Simulation summary

r2SCAN gives a neutral N vacancy in La2MoN3 (space group Immm) (N-rich) a formation energy of 2.12 eV.

r2SCAN predicts that the neutral Vac_{Ga} defect in orthorhombic MgPt₂Ga₂ (space group Pmmn) (Ga-rich) has a formation energy of 1.54 eV.

r2SCAN predicts that the neutral Vac_{N} defect in orthorhombic Zr₆ON₂ (space group Pnnm) (N-rich) has a formation energy of 3.83 eV.

r2SCAN+rVV10 gives the neutral Vac_{Se} defect in orthorhombic Ho₂TeSe₂ (space group Immm) (Se-rich) a formation energy of 4.86 eV.

r2SCAN predicts that the neutral Vac_{N} defect in tetragonal BaBe₂N₂ (space group I4/mcm) (N-rich) has a formation energy of 3.98 eV.

r2SCAN gives the neutral Vac_{S} defect in trigonal BaCu₂GeS₄ (space group P3₁21) (S-rich) a formation energy of 2.12 eV.

r2SCAN gives the neutral Vac_{Cd} defect in orthorhombic MgCd₂S₃ (space group Cmc2₁) (Cd-rich) a formation energy of 4.67 eV.

r2SCAN predicts that the neutral Vac_{N} defect in orthorhombic ZrTi₂N₄ (space group Pnma) (N-rich) has a formation energy of 0.49 eV.